First-principles data

## V3N2(11-23) in R-3c
DFT (r2SCAN) results
work function φ: 4.29 eV

## MoZr4N4(310) in I4/m
DFT (r2SCAN) results
work function φ: 2.63 eV